{"compound": "La3Fe2N3P2", "space_group": "I4/mmm, #139", "method": "PBEsol", "E_form [eV/atom]": -1.3}
{"compound": "Cd5Pb3Sn2Se4Te6", "space_group": "C2, #5", "method": "PET-OMAD-S (machine-learned potential)", "E_form [eV/atom]": -0.3}
{"compound": "GeO2", "space_group": "C2/c", "method": "r²SCAN", "E_form [eV/atom]": -1.8, "experiment": "GeO2 (phase not stated): formation enthalpy -129.2 kcal/mol, or -1.868 eV/atom (298 K, apparently amorphous form, calorimetry)"}
{"compound": "strontium calcium nitride (SrCa2N2)", "space_group": "P-3m1, #164", "method": "PET-OMat-S (machine-learned potential)", "E_form [eV/atom]": -0.7}
{"compound": "La2SeSTe4", "space_group": "Amm2, #38", "method": "PET-MAD-S 1.6 (machine-learned potential)", "remark": "doubtful: it includes the strain energy of another functional's geometry", "E_form [eV/atom]": -1.5}
{"compound": "In5GaP4Sb2", "space_group": "Cm", "method": "r²SCAN", "E_form [eV/atom]": -0.3}
{"compound": "Cu2ZnBr4", "space_group": "I-42m", "method": "PBEsol", "E_form [eV/atom]": -0.6}
{"compound": "CoNi3", "space_group": "P-6m2", "method": "r²SCAN", "remark": "doubtful: it includes the strain energy of another functional's geometry", "E_form [eV/atom]": 0.0}
{"compound": "monoclinic hafnia", "space_group": "P21/c, #14", "method": "TM", "remark": "doubtful: it includes the strain energy of another functional's geometry", "E_form [eV/atom]": -3.7, "experiment": "formation enthalpy -1140 kJ/mol (monoclinic, 298 K)"}
{"compound": "PoBiBr", "space_group": "P3m1, #156", "method": "rVV10", "E_form [eV/atom]": -0.6}
{"compound": "Hf6In2N", "space_group": "P-3m1", "method": "PET-OMat-S (machine-learned potential)", "E_form [eV/atom]": -0.5}
{"compound": "Li2SeI6", "space_group": "R-3, #148", "method": "MACE-MPA-0+D3(BJ) (machine-learned potential)", "E_form [eV/atom]": -0.9}
{"compound": "SrCa3Ag2Pd2 intermetallic", "space_group": "P-4m2, #115", "method": "SOGGA", "remark": "doubtful: it includes the strain energy of another functional's geometry", "E_form [eV/atom]": -0.3}
{"compound": "barium strontium iridium sulfide (Ba2Sr2IrS6)", "space_group": "R32, #155", "method": "LAK", "E_form [eV/atom]": -1.8}
{"compound": "stillwellite-type lead borophosphate", "method": "optB86b-vdW", "remark": "doubtful: it includes the strain energy of another functional's geometry", "E_form [eV/atom]": -2.3}
{"compound": "Sc2LiAl2 intermetallic", "space_group": "P4/mbm, #127", "method": "HSE06", "E_form [eV/atom]": -0.3}
{"compound": "PbSi2Ge3", "space_group": "C2221, #20", "method": "rVV10", "E_form [eV/atom]": 0.2}
{"compound": "lithium yttrium lutetium fluoride (Li2YLuF8)", "space_group": "I-4, #82", "method": "PBEsol", "E_form [eV/atom]": -3.8}
{"compound": "Hf3PtS4Te4", "space_group": "P2/m, #10", "method": "r2SCAN+D3(BJ)", "E_form [eV/atom]": -1.0}
{"compound": "barium palladium oxide (BaPd3O4)", "space_group": "Pm-3n, #223", "method": "MACE-MPA-0 (machine-learned potential)", "E_form [eV/atom]": -1.1}
{"compound": "W7Ag intermetallic", "space_group": "Cmmm, #65", "method": "vdW-DF3-opt1", "remark": "doubtful: it includes the strain energy of another functional's geometry", "E_form [eV/atom]": 0.1}
{"compound": "Fr2KYBr6", "space_group": "Fm-3m", "method": "PBEsol", "E_form [eV/atom]": -2.0}
{"compound": "scandium indium nitride (ScIn2N3)", "space_group": "Immm, #71", "method": "LDA", "remark": "doubtful: it includes the strain energy of another functional's geometry", "E_form [eV/atom]": -0.7}
{"compound": "Na3Ba3AsSb2", "space_group": "P-62m, #189", "method": "WC", "remark": "doubtful: it includes the strain energy of another functional's geometry", "E_form [eV/atom]": -1.0}
{"compound": "BSi2As", "space_group": "I-42d, #122", "method": "PBEsol", "E_form [eV/atom]": -0.1}
{"compound": "palladium germanide (Pd2Ge3)", "space_group": "Pnma, #62", "method": "r2SCAN+SOC", "remark": "doubtful: it includes the strain energy of another functional's geometry", "E_form [eV/atom]": -0.3}
{"compound": "Tl3InSc4O8", "space_group": "Pm", "method": "r²SCAN", "E_form [eV/atom]": -2.5}
{"compound": "cesium tin bismuth bromide (CsSnBiBr6)", "space_group": "P-31c, #163", "method": "r²SCAN", "remark": "doubtful: it includes the strain energy of another functional's geometry", "E_form [eV/atom]": -1.2}
{"compound": "AlGaBi2O8", "space_group": "Immm", "method": "PBEsol", "E_form [eV/atom]": -1.5}
{"compound": "CoPt4 intermetallic", "space_group": "I4/m, #87", "method": "r²SCAN", "remark": "doubtful: it includes the strain energy of another functional's geometry", "E_form [eV/atom]": -0.1}
{"compound": "CsRb3Au4O4", "space_group": "Imm2", "method": "r²SCAN", "E_form [eV/atom]": -0.9}
{"compound": "cobalt nickel platinum boride (Co2NiPtB4)", "space_group": "Cm, #8", "method": "rVV10", "remark": "doubtful: it includes the strain energy of another functional's geometry", "E_form [eV/atom]": -0.1}